crystal; symmetry; theory; logarithmic derivative of the magnetic moment with respect to volume; bulk modulus B [GPa]
BaMnIrAs₂; No. 119; r2SCAN meta-GGA; 0.49; 73.0
Ti₅Rh₄Pt; No. 123; r2SCAN meta-GGA; 2.11; 195
Ti₂FeRhSb₂; No. 160; r2SCAN meta-GGA; 2.86; 124
Ti2CoIr; Fm-3m; r2SCAN meta-GGA; 0.74; 201
La₅Ge₄; No. 62; r2SCAN meta-GGA; 0.51; 56.3
La₂Cu₂O₅; No. 46; r2SCAN meta-GGA; 0.91; 144
Rh₃Sn; No. 139; r2SCAN meta-GGA; 2.27; 221
Y2MnPt3Si4; P-4m2; r2SCAN meta-GGA; 0.91; 146